With transition-state theory on HSE06-D3(BJ)//r²SCAN+rVV10, we obtain for (dimethylamino)trimethylsilane adsorbed on clean a-Al₂O₃ surface (1.11 nm² cell) (remark: not checked against measurements; one patch of a glass that a learned potential made) an Arrhenius Ea for molecular desorption at 250 °C of 1.84 eV, a log10 of the molecular desorption rate constant in s⁻¹ at 150 °C of -2.8, a log10 of the molecular desorption rate constant in s⁻¹ at 250 °C of 1.4, a log10 of the molecular desorption rate constant in s⁻¹ at 350 °C of 4.3 and a log10 of the molecular desorption rate constant in s⁻¹ at 450 °C of 6.3.
Calculations on bis(cyclopentadienyl)ruthenium adsorbed on a full inhibitor layer of bis(dimethylamino)dimethylsilane (bound by SiMe2(NMe2)2 + H* → SiC4H12N* + C2H7N; 2.1 per nm²) on amorphous SiO₂ film surface with an areal OH density of 4.1/nm² (1.45 nm² cell) with transition-state theory on ωB97M-V//r²SCAN+rVV10 (remark: not checked against measurements; one patch of a glass that a learned potential made; the slab has a lower form; with estimated vibrations) yield an Arrhenius Ea for molecular desorption at 250 °C of 0.71 eV, a log10 of the molecular desorption rate constant in s⁻¹ at 150 °C of 7.9, a log10 of the molecular desorption rate constant in s⁻¹ at 250 °C of 9.5 and a log10 of the molecular desorption rate constant in s⁻¹ at 350 °C of 10.6.
With transition-state theory on ωB97M-V//r²SCAN+rVV10, we obtain for bis(ethylcyclopentadienyl)ruthenium adsorbed on a full inhibitor layer of CF3COOH (bound by CF3COOH + NH2* → C2O2F3* + NH3; 3.4 per nm²), less one molecule per cell, on non-crystalline Si₃N₄ with 4.3 surface NH₂ and 4.3 surface NH per square nanometer (1.16 nm² cell) (remark: not checked against measurements; one patch of a glass that a learned potential made; the slab has a lower form; with estimated vibrations) an Arrhenius Ea for molecular desorption at 250 °C of 0.86 eV, a log10 of the molecular desorption rate constant in s⁻¹ at 150 °C of 7.9, a log10 of the molecular desorption rate constant in s⁻¹ at 250 °C of 9.9 and a log10 of the molecular desorption rate constant in s⁻¹ at 350 °C of 11.2.
With transition-state theory on r²SCAN+rVV10, we obtain for (cyclopentadienyl)tris(dimethylamido)hafnium adsorbed on a full inhibitor layer of butylamine (bound by BuNH2 → C4H10N* + ½ H2; 2.5 per nm²) on bare ruthenium(0001) (1.57 nm² cell) (remark: not checked against measurements; with estimated vibrations) an Arrhenius Ea for molecular desorption at 250 °C of 0.77 eV, a log10 of the attempt frequency for molecular desorption in s⁻¹ at 250 °C of 19.1, a log10 of the molecular desorption rate constant in s⁻¹ at 150 °C of 9.9, a log10 of the molecular desorption rate constant in s⁻¹ at 250 °C of 11.7 and a log10 of the molecular desorption rate constant in s⁻¹ at 350 °C of 12.9.